Simulation summary

CaIn2Bi2 (space group I4/mmm, tetragonal)
functional: r2SCAN+rVV10
unscreened plasma energy of the conduction electrons: 5.61 eV
lowest bare plasma energy over all polarisations: 5.10 eV
lowest-energy plasmon: 12.73 eV
Q_LSP (−ε′/ε″) at 633 nm: 0.53
total solar absorptance of an opaque surface: 37 %
visible light transmission (VLT) through a 10 nm film: 24 %

BeInF5 (space group C2/c, monoclinic)
functional: DFT (r2SCAN)
conduction-band effective mass at 5° from [101]: 0.60 mₑ
conduction-band effective mass at 6° from [10−1]: 0.65 mₑ
effective electron mass in the b direction: 0.79 mₑ

Sc3Se4 (space group R-3m, rhombohedral)
functional: r2SCAN+rVV10
N_3d(EF) of Sc in states/(eV·Sc atom): 0.57
N_4p(EF) of Se in states/(eV·Se atom): 0.061

Ca3Pd2In3 (space group P-62m, hexagonal)
functional: DFT (r2SCAN)
number of electrons in occupied 4d states per Pd atom: 9.6
Pd 4d-band center vs. EF (occupied states): -2.84 eV
number of electrons in occupied 5s states per In atom: 1.4
In 5s-band center vs. EF (occupied states): -5.28 eV
number of electrons in occupied 5p states per In atom: 2.4
In 5p-band center vs. EF (occupied states): -1.91 eV